DFT results

formula, symmetry, case, functional, result
Ni₁₁Ir, No. 123, -, r²SCAN, density 10.59 g/cm³; energy above competing phases 36 meV/atom; cohesive energy 4.83 eV/atom; states at Fermi level 1.21 per eV per atom
ZrFe₄Si₂, No. 58, (130) slab, r²SCAN, surface energy 2.16 J/m²